Calculated properties

DFT-HSE06 gives V(Cu)⁰ in IrCuIn4 in No. 123 (24 atoms/cell) a density of states within about 0.4 eV of the Fermi level of 0.381 states/eV per atom.

DFT-PBEsol predicts that Cd(Al) in fluorite-type PtAl2 (sublattice concentration 1/16) has a density of states within about 0.4 eV of the Fermi level of 0.386 states/eV per atom.

BEEF-vdW gives Si substituting for S in 2H-NbS2 in P63/mmc (1 in 16) a density of states within about 0.4 eV of the Fermi level of 0.501 states/eV per atom.

DFT-PBEsol predicts that Mo(Cr) in V2CrMn in No. 123 (sublattice concentration 1/8) has a density of states within about 0.4 eV of the Fermi level of 0.639 states/eV per atom.

r²SCAN+SOC predicts that Au(Pd) (site 3 of 3) in La2Pd4InSi3 in No. 115 (sublattice concentration 1/16) has a density of states within about 0.4 eV of the Fermi level of 0.522 states/eV per atom.

r²SCAN+SOC gives Ta(Nb) (next to 2 Mo, 4 Nb and 2 W) in Nb2WMo4 in No. 42 (25% Ta doping) a density of states within about 0.4 eV of the Fermi level of 0.558 states/eV per atom.

r²SCAN+rVV10 predicts that Al(Ge) in SrRu2Ge2 in No. 139 (sublattice concentration 1/10) has a density of states within about 0.4 eV of the Fermi level of 0.473 states/eV per atom.

r²SCAN+rVV10 gives a neutral Bi vacancy in MnPd6Bi in P4/mmm (32-atom cell) a density of states within about 0.4 eV of the Fermi level of 0.714 states/eV per atom, a spin polarisation near the Fermi level of -8.01 %, a net spin moment of the cell of 20.59 μB and a largest spin moment on one atom of 4.333 μB.

optB88-vdW gives P substituting for N in Ti3Ga2N in P4132 (1 in 4) a density of states within about 0.4 eV of the Fermi level of 0.678 states/eV per atom.

r²SCAN+SOC gives H(i)⁰ in Hf2AlN MAX phase in No. 194 (32 atoms/cell) a density of states within about 0.4 eV of the Fermi level of 0.321 states/eV per atom.

OFR2 predicts that N(i)⁰ in Zr2Rh3Si in No. 166 (24 atoms/cell) has a density of states within about 0.4 eV of the Fermi level of 0.581 states/eV per atom.

DFT-PBEsol gives Zr2Ni2Au in No. 127 a density of states within about 0.4 eV of the Fermi level of 0.701 states/eV per atom.

DFT-HSE06 gives Ti15FeIn8N8 in No. 156 a density of states within about 0.4 eV of the Fermi level of 0.342 states/eV per atom, a spin polarisation near the Fermi level of -1.34 % and a largest spin moment on one atom of 3.129 μB.

DFT (LDA) gives Ag(Zn) (next to 4 Mn and 8 Zn) in MnAuZn6 in No. 123 (16.7% Ag doping) a density of states within about 0.4 eV of the Fermi level of 0.383 states/eV per atom, a spin polarisation near the Fermi level of -24.98 %, a net spin moment of the cell of 3.109 μB and a largest spin moment on one atom of 3.016 μB.

DFT-r2SCAN predicts that Mg(Al) in gamma-TiAl (6.25% Mg doping) has a density of states within about 0.4 eV of the Fermi level of 0.852 states/eV per atom.

DFT-r2SCAN predicts that ScNi8Au3 in No. 160 (remark: doubtful: the average over energy may be far from the value at the Fermi level itself, and can even change the other way) has a density of states within about 0.4 eV of the Fermi level of 1.023 states/eV per atom.

DFT-r2SCAN predicts that AgBiTe2 in No. 166 has a density of states within about 0.4 eV of the Fermi level of 0.153 states/eV per atom.

SG4 predicts that MgPt6Pd in Fm-3m has a density of states within about 0.4 eV of the Fermi level of 1.003 states/eV per atom.

DFT-PBEsol predicts that Bi(Sb) in CuSbF6 in No. 225 (sublattice concentration 1/4) has a density of states within about 0.4 eV of the Fermi level of 0.244 states/eV per atom, a spin polarisation near the Fermi level of -76.29 %, a net spin moment of the cell of 2 μB and a largest spin moment on one atom of 0.493 μB.

optB88-vdW predicts that a neutral Mo-on-Se antisite (site 1 of 4) in TaMoS2Se2 in P3m1 (36-atom cell) has a density of states within about 0.4 eV of the Fermi level of 0.466 states/eV per atom.

HSEsol predicts that Cd substituting for Al (site 5 of 5) in Ag3Al5 in P4mm (1 in 20) has a density of states within about 0.4 eV of the Fermi level of 0.235 states/eV per atom.

MN12-L predicts that V(Ru)⁰ in ZrRu2Si2 in No. 139 (25 atoms/cell) has a density of states within about 0.4 eV of the Fermi level of 0.398 states/eV per atom.

DFT-r2SCAN gives W(Nb) (14-fold site) in Nb8N in No. 136 (sublattice concentration 1/32) a density of states within about 0.4 eV of the Fermi level of 0.813 states/eV per atom.

DFT-PBEsol gives SnPt7Al4 in No. 8 (middle dopant pair) a density of states within about 0.4 eV of the Fermi level of 0.327 states/eV per atom.